crystal & symmetry & functional & N(E) within ~0.2 eV of E$_F$ [states/eV per atom] \\
\hline
orthorhombic AuTl & Pnma & OFR2 & 0.314 \\